Simulation summary

Task: estimate the r2SCAN result for Rh9CrW2 (P4/mmm).
Answer: n(W 5d) per atom summed over filled states 4.7, occupied W 5d band centre relative to E_F -3.66 eV, n(Cr 3d) per atom summed over filled states 4.8, occupied Cr 3d band centre relative to E_F -1.96 eV, n(Rh 4d) per atom summed over filled states 8.2 and occupied Rh 4d band centre relative to E_F -3.21 eV

Q: What does r2SCAN give for MoBa2O5 (I4mm)?
A: The n(Ba 5p) per atom summed over filled states is 5.9, the DOS-weighted average of E − E_VBM over occupied Ba 5p states is -10.61 eV, the n(Mo 4d) per atom summed over filled states is 3.5, the DOS-weighted average of E − E_VBM over occupied Mo 4d states is -3.78 eV, the n(O 2p) per atom summed over filled states is 5.0 and the DOS-weighted average of E − E_VBM over occupied O 2p states is -1.76 eV.

Task: estimate the r2SCAN result for FeCr3 (P2/m).
Answer: n(Cr 3d) per atom summed over filled states 5.1, occupied Cr 3d band centre relative to E_F -2.74 eV, n(Fe 3d) per atom summed over filled states 6.8 and occupied Fe 3d band centre relative to E_F -2.64 eV

Q: What does r2SCAN give for Rh3S8 (R-3)?
A: The n(Rh 4d) per atom summed over filled states is 7.9, the occupied Rh 4d band centre relative to E_F is -3.87 eV, the n(S 3p) per atom summed over filled states is 4.2 and the occupied S 3p band centre relative to E_F is -5.29 eV.

Task: estimate the r2SCAN result for GaPd6Sr2Ge (C2/m).
Answer: n(Pd 4d) per atom summed over filled states 9.5, occupied Pd 4d band centre relative to E_F -2.88 eV, n(Ga 4s) per atom summed over filled states 1.3, occupied Ga 4s band centre relative to E_F -6.85 eV, n(Ga 4p) per atom summed over filled states 2.3 and occupied Ga 4p band centre relative to E_F -2.73 eV

Task: estimate the r2SCAN result for Ag8Pd4Sr (I4/mmm).
Answer: n(Pd 4d) per atom summed over filled states 9.5, occupied Pd 4d band centre relative to E_F -2.36 eV, n(Ag 4d) per atom summed over filled states 9.9 and occupied Ag 4d band centre relative to E_F -4.61 eV

Task: estimate the r2SCAN result for Pd2AuSi4 (R-3m).
Answer: n(Pd 4d) per atom summed over filled states 9.2, occupied Pd 4d band centre relative to E_F -4.89 eV, n(Au 5d) per atom summed over filled states 9.5, occupied Au 5d band centre relative to E_F -5.71 eV, n(Si 3p) per atom summed over filled states 2.7 and occupied Si 3p band centre relative to E_F -4.17 eV

Task: estimate the r2SCAN result for TiZr6As2 (P-62m).
Answer: n(Zr 4d) per atom summed over filled states 3.1, occupied Zr 4d band centre relative to E_F -1.67 eV, n(Ti 3d) per atom summed over filled states 3.0, occupied Ti 3d band centre relative to E_F -1.32 eV, n(As 4s) per atom summed over filled states 1.5 and occupied As 4s band centre relative to E_F -11.69 eV